At the DD-r²SCAN level, the gold-aluminum pair (Au(Si)–Al(Si)) in diamond cubic Si [No. 227] (charge-state-specific ground-state geometry) (remark: the spin is unsure) shows a V_rel (q = 0) of 7.5 Å³, a slope of the defect formation energy versus biaxial strain in the (001) plane (tensile positive) for charge state 0 of -59 meV/%, a minimum ∂E_form/∂ε over orientations, uniaxial tension along [110] with lateral relaxation, charge state 0 of -64 meV/% and a strain sensitivity of the defect formation energy under [110] uniaxial tensile stress, signed maximum over orientations (q = 0) of 9 meV/%.

According to hybrid DFT (HSE06), B on C's site next to Ge on C's site in C [Fd-3m] (in its lowest form at each charge) has a relaxation volume in charge state +1 with the Fermi level at the valence band maximum of 11.8 Å³, a relaxation volume of the defect with charge +1, electron chemical potential at the CBM of 12.6 Å³, a rate of change of the formation energy with equibiaxial tensile strain in (001), charge +1, Fermi level at the top of the valence band of -608 meV/%, a strain derivative of the defect formation energy for uniaxial stress along [110] (tensile strain positive), charge state +1, E_F at the VBM, minimum over defect orientations of -368 meV/% and a maximum strain derivative of the defect formation energy over orientations, uniaxial tension along [110], charge state +1, Fermi level at the VBM of -234 meV/%.

At the hybrid DFT (HSE06) level, Mg on Hf's site next to Sn on Hf's site in monoclinic HfO2 [P21/c] (in its lowest form at each charge) (remark: not checked against measurements) shows a relaxation volume in charge state -2 with the Fermi level at the valence band maximum of 2.0 Å³, a relaxation volume of the defect with charge -2, electron chemical potential at the CBM of 1.9 Å³, a rate of change of the formation energy with equibiaxial tensile strain in (001), charge -2, Fermi level at the top of the valence band of -24 meV/% and a strain sensitivity of the charged-state formation energy at the VBM, q = -2, uniaxial tensile stress along [100], signed per unit tensile strain of -84 meV/%.

At the RPBE level, the bound vacancy–sulfur pair in Co [No. 194] (ferromagnetic, S with 12 Co neighbors) (remark: rough, from a coarse k-mesh) shows a relaxation volume of 1.2 Å³.

At the DD-r²SCAN level, the hydrogen-zirconium pair (H(i)–Zr(Ga)) in beta-Ga2O3 (charge-state-specific ground-state geometry) (remark: the pair may not be bound; not checked against measurements) shows a relaxation volume in charge state +2 with the Fermi level at the valence band maximum of 11.7 Å³, a relaxation volume of the defect with charge +2, electron chemical potential at the CBM of 26.0 Å³, a rate of change of the formation energy with equibiaxial tensile strain in (001), charge +2, Fermi level at the top of the valence band of -181 meV/% and a strain sensitivity of the charged-state formation energy at the VBM, q = +2, uniaxial tensile stress along [100], signed per unit tensile strain of -39 meV/%.

At the DD-r²SCAN level, the yttrium-carbon pair (Y(Al)–C(Al)) in corundum (Al2O3) (charge-state-specific ground-state geometry) (remark: not checked against measurements) shows a relaxation volume in charge state +1 with the Fermi level at the valence band maximum of 14.9 Å³, a relaxation volume of the defect with charge +1, electron chemical potential at the CBM of 23.0 Å³, a rate of change of the formation energy with equibiaxial tensile strain in (001), charge +1, Fermi level at the top of the valence band of -246 meV/%, a strain derivative of the defect formation energy for uniaxial stress along [100] (tensile strain positive), charge state +1, E_F at the VBM, minimum over defect orientations of -125 meV/% and a maximum strain derivative of the defect formation energy over orientations, uniaxial tension along [100], charge state +1, Fermi level at the VBM of -48 meV/%.

According to DD-r²SCAN, substitutional technetium in diamond-cubic Ge [No. 227] (charge-state-specific ground-state geometry) has a relaxation volume in charge state -1 with the Fermi level at the valence band maximum of -0.9 Å³, a relaxation volume of the defect with charge -1, electron chemical potential at the CBM of -8.7 Å³, a rate of change of the formation energy with equibiaxial tensile strain in (001), charge -1, Fermi level at the top of the valence band of 6 meV/% and a strain sensitivity of the charged-state formation energy at the VBM, q = -1, uniaxial tensile stress along [110], signed per unit tensile strain of 3 meV/%.

According to DD-r²SCAN, selenium replacing arsenic in zinc-blende GaAs (charge-state-specific ground-state geometry) has a relaxation volume in charge state +1 with the Fermi level at the valence band maximum of 4.1 Å³, a relaxation volume of the defect with charge +1, electron chemical potential at the CBM of 22.3 Å³, a rate of change of the formation energy with equibiaxial tensile strain in (001), charge +1, Fermi level at the top of the valence band of -22 meV/% and a strain sensitivity of the charged-state formation energy at the VBM, q = +1, uniaxial tensile stress along [110], signed per unit tensile strain of -11 meV/%.

At the DFT (r2SCAN) level, the nitrogen-gallium pair (N(O)–Ga(Ge)) in argutite (GeO2) (charge-state-specific ground-state geometry) (remark: depends on the cell's size; not checked against measurements) shows a relaxation volume in charge state +4 with the Fermi level at the valence band maximum of 17.7 Å³, a relaxation volume of the defect with charge +4, electron chemical potential at the CBM of 50.7 Å³, a rate of change of the formation energy with equibiaxial tensile strain in (001), charge +4, Fermi level at the top of the valence band of -401 meV/%, a strain derivative of the defect formation energy for uniaxial stress along [100] (tensile strain positive), charge state +4, E_F at the VBM, minimum over defect orientations of -169 meV/% and a maximum strain derivative of the defect formation energy over orientations, uniaxial tension along [100], charge state +4, Fermi level at the VBM of -43 meV/%.

According to hybrid DFT (HSE06), gallium on the phosphorus site in zinc-blende GaP [No. 216] (charge-state-specific ground-state geometry) (remark: the spin is unsure; not checked against measurements) has a V_rel (q = 0) of 9.0 Å³, a min. slope of formation energy vs. (001) biaxial tensile strain across orientational variants of the defect, charge 0 of -84 meV/%, a (dE_f/dε_∥)_max over orientations, (001) biaxial strain, tension positive, q = 0 of -43 meV/%, a minimum ∂E_form/∂ε over orientations, uniaxial tension along [110] with lateral relaxation, charge state 0 of -72 meV/% and a strain sensitivity of the defect formation energy under [110] uniaxial tensile stress, signed maximum over orientations (q = 0) of -10 meV/%.

At the hybrid DFT (HSE06) level, the oxygen-gallium pair (O(i)–Ga(In)) in c-In2O3 (charge-state-specific ground-state geometry) (remark: not checked against measurements) shows a relaxation volume in charge state +2 with the Fermi level at the valence band maximum of 6.8 Å³, a relaxation volume of the defect with charge +2, electron chemical potential at the CBM of 18.6 Å³, a min. slope of formation energy vs. (001) biaxial tensile strain across orientational variants of the defect, q = +2, E_F = VBM of -145 meV/%, a (dE_f/dε_∥)_max over orientations, (001) biaxial strain, tension positive, q = +2, E_F = E_VBM of 61 meV/%, a strain derivative of the defect formation energy for uniaxial stress along [110] (tensile strain positive), charge state +2, E_F at the VBM, minimum over defect orientations of -69 meV/% and a maximum strain derivative of the defect formation energy over orientations, uniaxial tension along [110], charge state +2, Fermi level at the VBM of 42 meV/%.

According to hybrid DFT (HSE06), copper in an interstitial position in zircon (ZrSiO4) (at the energy minimum of the migration path) (remark: not checked against measurements) has a relaxation volume in charge state +2 with the Fermi level at the valence band maximum of 8.4 Å³ and a relaxation volume of the defect with charge +2, electron chemical potential at the CBM of 17.2 Å³.

According to DFT (r2SCAN), the vacancy-carbon pair (V(Cu)–C(i)) in CuAl2 [No. 140] has a relaxation volume in a 192-site supercell of 0.8 Å³, a nearest defect atom–Al distance of 1.93 Å and a d(C–vac) of 2.56 Å.

At the DFT (r2SCAN) level, hydrogen in an interstitial position next to vanadium replacing silicon in 4H-SiC (charge-state-specific ground-state geometry) (remark: not checked against measurements) shows a V_rel (q = 0) of 7.9 Å³, a slope of the defect formation energy versus biaxial strain in the (001) plane (tensile positive) for charge state 0 of -251 meV/%, a minimum ∂E_form/∂ε over orientations, uniaxial tension along [100] with lateral relaxation, charge state 0 of -106 meV/% and a strain sensitivity of the defect formation energy under [100] uniaxial tensile stress, signed maximum over orientations (q = 0) of -98 meV/%.

According to DFT (r2SCAN), the hydrogen-silver pair (H(i)–Ag(Zn)) in sphalerite (ZnS) (charge-state-specific ground-state geometry) (remark: not checked against measurements) has a V_rel (q = 0) of 15.3 Å³, a slope of the defect formation energy versus biaxial strain in the (001) plane (tensile positive) for charge state 0 of -61 meV/%, a minimum ∂E_form/∂ε over orientations, uniaxial tension along [110] with lateral relaxation, charge state 0 of -35 meV/% and a strain sensitivity of the defect formation energy under [110] uniaxial tensile stress, signed maximum over orientations (q = 0) of -27 meV/%.

At the DFT (r2SCAN) level, Ar trapped at a vacancy of Ni in Ni3Si [Pm-3m] (Ar next to 11 Ni and 1 Si, one Si atom moved from its own site to a site of Ni) (remark: rough, from a coarse k-mesh) shows a relaxation volume of 12.8 Å³.

At the DFT (r2SCAN) level, the vacancy-scandium pair (V(Al)–Sc(Al)) in wurtzite AlN [No. 186] (charge-state-specific ground-state geometry) (remark: not checked against measurements) shows a relaxation volume in charge state -1 with the Fermi level at the valence band maximum of 9.5 Å³, a relaxation volume of the defect with charge -1, electron chemical potential at the CBM of 2.7 Å³, a rate of change of the formation energy with equibiaxial tensile strain in (001), charge -1, Fermi level at the top of the valence band of -424 meV/%, a strain derivative of the defect formation energy for uniaxial stress along [100] (tensile strain positive), charge state -1, E_F at the VBM, minimum over defect orientations of -155 meV/% and a maximum strain derivative of the defect formation energy over orientations, uniaxial tension along [100], charge state -1, Fermi level at the VBM of -143 meV/%.

At the DFT-PBEsol level, substitutional sulfur in Al [No. 225] (remark: this method missed its lab check) shows a relaxation volume of 4.4 Å³, a biaxial strain coefficient of the defect formation energy ((111) plane, tensile positive), lowest value over all orientations of -45 meV/%, a (dE_f/dε_∥)_max over orientations, (111) biaxial strain, tension positive of -18 meV/% and a ∂E_form/∂ε for [100] uniaxial loading with free lateral relaxation, tensile strain positive of -7 meV/%.

At the DFT (r2SCAN) level, interstitial O in V2N [P-31m] (most stable site, O next to 6 V and 2 N) (remark: rough, from a coarse k-mesh) shows a relaxation volume of 4.3 Å³.

According to DD-r²SCAN, the scandium-carbon pair (Sc(Hf)–C(O)) in HfZrO4 [No. 7] (ordered phase of the alloy, minimum-energy defect configuration at each q) (remark: the pair may not be bound; not checked against measurements) has a relaxation volume in charge state -3 with the Fermi level at the valence band maximum of 11.2 Å³, a relaxation volume of the defect with charge -3, electron chemical potential at the CBM of 4.7 Å³, a rate of change of the formation energy with equibiaxial tensile strain in (001), charge -3, Fermi level at the top of the valence band of -160 meV/% and a strain sensitivity of the charged-state formation energy at the VBM, q = -3, uniaxial tensile stress along [100], signed per unit tensile strain of 28 meV/%.

At the HSEsol level, the chlorine-aluminum pair (Cl(O)–Al(Zr)) in monoclinic ZrO2 [No. 14] (charge-state-specific ground-state geometry) (remark: not checked against measurements) shows a relaxation volume in charge state -1 with the Fermi level at the valence band maximum of 8.0 Å³ and a relaxation volume of the defect with charge -1, electron chemical potential at the CBM of 6.9 Å³.

According to DFT (r2SCAN), Be on B's site next to a vacancy of B in BN [F-43m] (in its lowest form at each charge) (remark: the pair may not be bound; not checked against measurements) has a relaxation volume in charge state -2 with the Fermi level at the valence band maximum of 4.8 Å³, a relaxation volume of the defect with charge -2, electron chemical potential at the CBM of 3.7 Å³, a min. slope of formation energy vs. (001) biaxial tensile strain across orientational variants of the defect, q = -2, E_F = VBM of -225 meV/%, a (dE_f/dε_∥)_max over orientations, (001) biaxial strain, tension positive, q = -2, E_F = E_VBM of -119 meV/%, a strain derivative of the defect formation energy for uniaxial stress along [110] (tensile strain positive), charge state -2, E_F at the VBM, minimum over defect orientations of -147 meV/% and a maximum strain derivative of the defect formation energy over orientations, uniaxial tension along [110], charge state -2, Fermi level at the VBM of -48 meV/%.

According to RPBE, N on C's site next to a vacancy of C in rock-salt TaC [Fm-3m] (in the lowest form on its migration path) (remark: a rival form or path lies close; not checked against measurements) has a relaxation volume of -2.2 Å³.

At the DFT (r2SCAN) level, phosphorus diffusing interstitially in WC [No. 187] (P on a C site with the C atom pushed out at rest, highest saddle for 3D diffusion, P coordinated by 2 C and 3 W, host W displaced from lattice sites) (remark: rough, from a coarse k-mesh) shows a relaxation volume of 19.0 Å³.

According to hybrid DFT (HSE06), interstitial Hf in cubic Y2O3 [Ia-3] (in the lowest form on its migration path) (remark: not checked against measurements) has a relaxation volume in charge state +2 with the Fermi level at the valence band maximum of 14.1 Å³ and a relaxation volume of the defect with charge +2, electron chemical potential at the CBM of 23.4 Å³.

At the DFT (r2SCAN) level, the hydrogen-titanium pair (H(i)–Ti(Hf)) in hafnon (HfSiO4) (charge-state-specific ground-state geometry) (remark: not checked against measurements) shows a V_rel (q = 0) of 0.4 Å³.

According to DFT (r2SCAN), one O atom captured by the V monovacancy in V2AlC [No. 194] (O coordination: 3 Al + 1 V) (remark: rough, from a coarse k-mesh) has a relaxation volume of 3.3 Å³.

According to hybrid DFT (HSE06), the fluorine-cadmium pair (F(i)–Cd(Ga)) in wurtzite GaN (charge-state-specific ground-state geometry) (remark: the pair may not be bound; not checked against measurements) has a relaxation volume in charge state -2 with the Fermi level at the valence band maximum of 17.1 Å³, a relaxation volume of the defect with charge -2, electron chemical potential at the CBM of 4.9 Å³, a rate of change of the formation energy with equibiaxial tensile strain in (001), charge -2, Fermi level at the top of the valence band of -294 meV/%, a strain derivative of the defect formation energy for uniaxial stress along [100] (tensile strain positive), charge state -2, E_F at the VBM, minimum over defect orientations of -107 meV/% and a maximum strain derivative of the defect formation energy over orientations, uniaxial tension along [100], charge state -2, Fermi level at the VBM of -96 meV/%.

According to DFT (r2SCAN), the silicon-sodium pair (Si(Zn)–Na(Zn)) in wurtzite ZnO (charge-state-specific ground-state geometry) (remark: not checked against measurements) has a relaxation volume in charge state +1 with the Fermi level at the valence band maximum of 3.4 Å³, a relaxation volume of the defect with charge +1, electron chemical potential at the CBM of 5.1 Å³, a rate of change of the formation energy with equibiaxial tensile strain in (001), charge +1, Fermi level at the top of the valence band of -70 meV/%, a strain derivative of the defect formation energy for uniaxial stress along [100] (tensile strain positive), charge state +1, E_F at the VBM, minimum over defect orientations of -35 meV/% and a maximum strain derivative of the defect formation energy over orientations, uniaxial tension along [100], charge state +1, Fermi level at the VBM of -6 meV/%.

According to DFT (r2SCAN), interstitial F in ZrSi2 [Cmcm] (most stable site, F next to 1 Si and 1 Zr) (remark: rough, from a coarse k-mesh) has a relaxation volume of 13.9 Å³.

According to DFT (r2SCAN), bromine in an interstitial position in Cu [No. 225] (ground-state configuration, Br in 6-fold Cu coordination, matrix Cu forced out of lattice positions) (remark: rough, from a coarse k-mesh) has a relaxation volume of 34.6 Å³.

At the DFT (r2SCAN) level, sulfur in an interstitial position in cubic CaF2 (at the energy minimum of the migration path) (remark: a rival form or path lies close; not checked against measurements) shows a relaxation volume in charge state +2 with the Fermi level at the valence band maximum of 28.7 Å³ and a relaxation volume of the defect with charge +2, electron chemical potential at the CBM of 50.3 Å³.